DFT results

| Crystal | Space group | System | Functional | Density of states within about 0.2 eV of the Fermi energy [states/eV per atom] |
|---|---|---|---|---|
| barium magnesium germanide (BaMgGe) | P4/nmm | (100)-oriented surface, 9.3 Å thick film | PBEsol | 0.292 |